With rev-vdW-DF2, we obtain for the band of the symmetric C-H stretch of CH3 bonded to C (2 modes per cell) at the reacting site before the step ZnEt* → Zn* + Et* (earlier: ZnEt2 dissociates at its bond to Et) on bare Ru(0001) surface (computational cell 1.0 nm² in area) (remark: not checked against measurements) an IIR per cell (E ⊥ surface) of 18 km/mol.
Calculations on the band of the symmetric Si-H stretch of SiH3 bonded to Ge (one mode per cell) at the reacting site after the step SiH4(g) → SiH3* + H* (at the two atoms of one dimer (bare Ge and bare Ge)) on Ge(001)-(2×1) surface terminated with chlorine except at the reaction site (computational cell 2.6 nm² in area) with DFT-PBEsol (remark: not checked against measurements; the product may have lower forms) yield an IIR per cell (E ⊥ surface) of 7.7 km/mol.